Simulation summary

When MgLa2CoC (P4/mmm) (at 8 GPa) is calculated with LDA, the density of states within about 0.2 eV of the Fermi level is 0.684 states/eV per atom.